formula; symmetry; case; functional; remark; activation energy for diffusion with a frozen-in vacancy concentration [eV]
Ni2Si; Pnma; vacancy-mediated In diffusion, on Ni's site, paired with a vacancy of Ni, axes b < a < c; optB86b-vdW on r²SCAN geometries; the same calculation in r2SCAN missed its lab check; 0.97
NiSi; Pnma; Os migration by the vacancy mechanism, on Ni's site, paired with a vacancy of Ni, axes b < a < c; r2SCAN; this method missed its lab check; 3.03
TiSi; Pnma; vacancy-mediated Ag diffusion, on Si's site, paired with a vacancy of Si, axes b < c < a; RPBE on r²SCAN geometries; "the same calculation in r2SCAN missed its lab check; an upper bound"; 2.75
Ni2Al3; P-3m1; vacancy-mediated Co diffusion, on Al's site, paired with a vacancy of Al; PBEsol on r²SCAN geometries; "the same calculation in r2SCAN missed its lab check; an upper bound"; 0.68
IrAl; Pm-3m; vacancy-mediated Au diffusion, on Al's site, paired with a vacancy of Al; r2SCAN; "this method missed its lab check; the ideal crystal is unstable in this method; may not be converged with the cell's size"; 2.65
RuSi; Pm-3m; Pd migration by the vacancy mechanism, on Si's site, paired with a vacancy of Si; r2SCAN; "this method missed its lab check; may not be converged with the cell's size"; 3.34
NbN; P-6m2; vacancy-mediated Cd diffusion, on Nb's site, paired with a vacancy of Nb; RPBE on r²SCAN geometries; the same calculation in r2SCAN missed its lab check; 2.38
MoC; P-6m2; vacancy-mediated Y diffusion, on Mo's site, paired with a vacancy of Mo; PBEsol on r²SCAN geometries; the same calculation in r2SCAN missed its lab check; 2.43
Ta2N; P-31m; vacancy-mediated Na diffusion, on Ta's site, paired with a vacancy of Ta; optB86b-vdW on r²SCAN geometries; the same calculation in r2SCAN missed its lab check; 3.68
TiSi2; Fddd; vacancy-mediated Y diffusion, on Ti's site, paired with a vacancy of Ti, axes a < b < c; PBEsol on r²SCAN geometries; "the same calculation in r2SCAN missed its lab check; an upper bound"; 3.78
ScAl; Pm-3m; vacancy-mediated Ge diffusion, starting from Ge on Sc's site and a vacancy of Sc, whose lowest pair has Ge moved to Al's site; PBEsol on r²SCAN geometries; "the same calculation in r2SCAN missed its lab check; an upper bound"; 0.74
Ti2AlC; P6_3/mmc; vacancy-mediated Be diffusion, on Al's site, paired with a vacancy of Al; PBEsol on r²SCAN geometries; the same calculation in r2SCAN missed its lab check; 0.83
CuAl2; I4/mcm; La migration by the vacancy mechanism, on Al's site, paired with a vacancy of Al; optB86b-vdW on r²SCAN geometries; "the same calculation in r2SCAN missed its lab check; an upper bound"; 0.45
V2N; P-31m; Cr migration by the vacancy mechanism, on V's site, paired with a vacancy of V; optB86b-vdW on r²SCAN geometries; the same calculation in r2SCAN missed its lab check; 2.49
Ta2AlC; P6_3/mmc; vacancy-mediated Cd diffusion, on Al's site, paired with a vacancy of Al; optB86b-vdW on r²SCAN geometries; the same calculation in r2SCAN missed its lab check; 0.71
NiAl; Pm-3m; vacancy-mediated Bi diffusion, on Al's site, paired with a vacancy of Al; RPBE on r²SCAN geometries; "the same calculation in r2SCAN missed its lab check; an upper bound"; 1.28
TaN; P-62m; vacancy-mediated Re diffusion, on Ta's site, paired with a vacancy of Ta; PBEsol on r²SCAN geometries; "the same calculation in r2SCAN missed its lab check; may not be converged with the cell's size"; 3.27
MoP; P-6m2; vacancy-mediated La diffusion, on Mo's site, paired with a vacancy of Mo; r2SCAN; "this method missed its lab check; a structure wasn't relaxed in its final electronic state; a saddle isn't fully relaxed; an upper bound"; 3.48
IrO2; P4_2/mnm; vacancy-mediated Bi diffusion, on Ir's site, paired with a vacancy of Ir; r2SCAN; this method missed its lab check; 4.53